- amorphous phase of InGaZnO4 (270 K/ps quench), Ga atom (neighbours O at 1.82, 1.86 and 1.91 Å; H at 1.57 Å; nearest metal Ga at 3.12 Å; 1.57 Å from the defect) at an O vacancy holding one H (charge +1; as H on metal; the missing O was bonded to 1 In, 1 Ga and 2 Zn; nearest metals Ga at 1.9 Å, Zn at 2.4 Å, Zn at 2.5 Å, In at 2.8 Å and Ga at 3.3 Å): DFT (r2SCAN) (remark: not checked against measurements; a learned potential made the glass; without the cell's charged background, about 0.2 eV higher per unit of positive charge; with the core hole its sign may differ) initial-state Ga 1s core-level binding energy shift relative to the Ga average in the defect-free film 0.22 eV, initial-state Ga 1s core-level binding energy shift relative to the same atom in the defect-free structure 0.05 eV